Computed values

PH3 adsorbed on bare Ru(0001), coverage 0.99 per nm², intact | r²SCAN+rVV10 (remark: at best metastable, as a reacted form is lower in r2SCAN+rVV10) | net Bader charge of the adsorbate: 0.15 e | adsorbate-induced work-function shift, Δφ: -0.61 eV
SiH3/Ir(111), clean surface, coverage 0.98 per nm², intact | r²SCAN+rVV10 (remark: at best metastable, as a reacted form is lower in r2SCAN+rVV10) | net Bader charge of the adsorbate: 0.50 e | adsorbate-induced work-function shift, Δφ: 0.02 eV | adsorbate spin magnetic moment from Hirshfeld partitioning (absolute value): 0.00 μ_B
XeF2 adsorbed on the fluorinated wurtzite ZnO(10-10) surface with a surface F density of 11.9 nm⁻², coverage 0.75 per nm², intact | r²SCAN+rVV10 (remark: the surface is metastable, as it has a lower form; at best metastable, as a reacted form is lower in r2SCAN+rVV10) | net Bader charge of the adsorbate: 0.03 e | adsorbate-induced shift of the vacuum level: -0.42 eV
benzene adsorbed on Si(100)-(2×1), with one OH and one H on each dimer, and every OH on the same side of the row, coverage 0.85 per nm², intact | r²SCAN+rVV10 | net Bader charge of the adsorbate: 0.02 e | adsorbate-induced shift of the vacuum level: -0.14 eV
C2H6/Cu(111), clean surface, coverage 1.14 per nm², intact | r²SCAN+rVV10 | net Bader charge of the adsorbate: -0.03 e | adsorbate-induced work-function shift, Δφ: -0.31 eV
CH3NC(CH3)(O)NCH3(ads) on Co(0001) | rev-vdW-DF2 | net Bader charge of the adsorbate: -1.15 e | adsorption-induced work function shift Δφ for a surface area of 0.85 nm² per adsorbate: -1.16 eV | highest adsorbate normal-mode frequency (harmonic approximation): 3050 cm^-1
MeOH adsorbed on amorphous HfO2 with 6.7 OH per nm², coverage 0.84 per nm², intact | r²SCAN+rVV10 (remark: one small patch, and a learned potential made the glass) | net Bader charge of the adsorbate: 0.00 e | adsorbate-induced shift of the vacuum level: -0.28 eV
SiH2Cl2 on Si-precovered (16.1 nm⁻²), Si-terminated CoSi2(111), 1.12 nm² cell | rev-vdW-DF2 | net Bader charge of the adsorbate: -0.05 e | ΔWF on adsorption: -0.14 eV | highest adsorbate normal-mode frequency (harmonic approximation): 2210 cm^-1
MoO2I on O-precovered Mo(110) (10.7 O/nm²), 1.12 nm² cell | rev-vdW-DF2 (remark: the layer rearranges into a higher form than its reference, and a lower one may exist; the layer has a lower arrangement that the search missed) | net Bader charge of the adsorbate: -1.30 e | ΔWF on adsorption: -0.39 eV | highest adsorbate normal-mode frequency (harmonic approximation): 550 cm^-1
Co(CO)3(NO) adsorbed on a bare anatase TiO2(101) slab, coverage 0.86 per nm², intact | r²SCAN+rVV10 | net Bader charge of the adsorbate: 0.00 e | adsorbate-induced shift of the vacuum level: -0.64 eV
BuOH adsorbed on amorphous Si2N2O with 1.7 NH2, 3.4 OH and 3.4 NH per nm², coverage 0.85 per nm², intact | r²SCAN+rVV10 (remark: one small patch, and a learned potential made the glass; the surface is metastable, as it has a lower form) | net Bader charge of the adsorbate: 0.01 e | adsorbate-induced shift of the vacuum level: -0.25 eV
surface species SiH2N(C(CH3)(NCH3))(CH3) on mixed-terminated (Ni/Si) NiSi(111) | rev-vdW-DF2 | net Bader charge of the adsorbate: -1.37 e | adsorption-induced work function shift Δφ for a surface area of 1.16 nm² per adsorbate: -0.86 eV | highest adsorbate normal-mode frequency (harmonic approximation): 3031 cm^-1
TiH adsorbed on N/Ti-terminated TiN(100) | rev-vdW-DF2 | net Bader charge of the adsorbate: 0.20 e | adsorption-induced work function shift Δφ for a surface area of 1.07 nm² per adsorbate: 0.00 eV | highest adsorbate normal-mode frequency (harmonic approximation): 1256 cm^-1
SiH(NMe2)3 adsorbed on amorphous SiO2 with 4.1 OH per nm², coverage 0.69 per nm², intact | r²SCAN+rVV10 (remark: one small patch, and a learned potential made the glass; the surface is metastable, as it has a lower form) | net Bader charge of the adsorbate: 0.16 e | adsorbate-induced shift of the vacuum level: -0.63 eV
adsorbed cyclo-C(CH3)CH2CH2CH2CH2 on the (211) surface of rhodium | rev-vdW-DF2 | net Bader charge of the adsorbate: 0.03 e | adsorption-induced work function shift Δφ for a surface area of 1.07 nm² per adsorbate: -0.97 eV | highest adsorbate normal-mode frequency (harmonic approximation): 3003 cm^-1
CH2CC adsorbed on Si-terminated C49-TiSi2(021) (axes a < c < b) | rev-vdW-DF2 | net Bader charge of the adsorbate: -1.62 e | adsorption-induced work function shift Δφ for a surface area of 1.36 nm² per adsorbate: -0.33 eV | highest adsorbate normal-mode frequency (harmonic approximation): 2980 cm^-1
CHNH2/CoSi(100) with mixed Co/Si termination | rev-vdW-DF2 | net Bader charge of the adsorbate: -0.62 e | adsorption-induced work function shift Δφ for a surface area of 1.17 nm² per adsorbate: -0.70 eV | highest adsorbate normal-mode frequency (harmonic approximation): 3454 cm^-1
Si(nPr)Cl3 adsorbed on β-Si3N4(0001) with 6.0 NH2 and 6.0 NH per nm², coverage 0.67 per nm², intact | r²SCAN+rVV10 | net Bader charge of the adsorbate: -0.01 e | adsorbate-induced shift of the vacuum level: 0.20 eV
freestanding MoS2 monolayer with adsorbed GeH4, coverage 0.72 per nm², intact | r²SCAN+rVV10 | net Bader charge of the adsorbate: 0.00 e | adsorbate-induced shift of the vacuum level: -0.01 eV
SiH2Cl adsorbed on Si-terminated IrSi(011) (axes b < a < c) | rev-vdW-DF2 | net Bader charge of the adsorbate: 0.39 e | adsorption-induced work function shift Δφ for a surface area of 1.57 nm² per adsorbate: -0.17 eV | highest adsorbate normal-mode frequency (harmonic approximation): 2167 cm^-1
MoCl5 adsorbed on bare β-Mo2N(001), coverage 0.69 per nm², intact | r²SCAN+rVV10 (remark: the surface is metastable, as it has a lower form) | net Bader charge of the adsorbate: -1.51 e | adsorbate-induced work-function shift, Δφ: 1.30 eV | adsorbate spin magnetic moment from Hirshfeld partitioning (absolute value): 1.63 μ_B
CH3C adsorbed on Al-terminated γ-TiAl(110) | rev-vdW-DF2 | net Bader charge of the adsorbate: -1.78 e | adsorption-induced work function shift Δφ for a surface area of 1.37 nm² per adsorbate: -0.16 eV | highest adsorbate normal-mode frequency (harmonic approximation): 2944 cm^-1
atomic H adsorbed on fluorinated β-Ga2O3(010), with 2.9 terminal F and 8.7 bridging F per nm², coverage 0.73 per nm² | r²SCAN+rVV10 (remark: a self-trapped state could be lower; the gap nearly closes, so it's sensitive to the cell and method; the surface is metastable, as it has a lower form) | net Bader charge of the adsorbate: 0.62 e | adsorbate-induced shift of the vacuum level: -0.39 eV | adsorbate spin magnetic moment from Hirshfeld partitioning (absolute value): 0.00 μ_B
CH3NCH adsorbed on Si-terminated ZrSi2(021) (axes c < a < b) | rev-vdW-DF2 | net Bader charge of the adsorbate: -0.80 e | adsorption-induced work function shift Δφ for a surface area of 0.92 nm² per adsorbate: -0.77 eV | highest adsorbate normal-mode frequency (harmonic approximation): 3002 cm^-1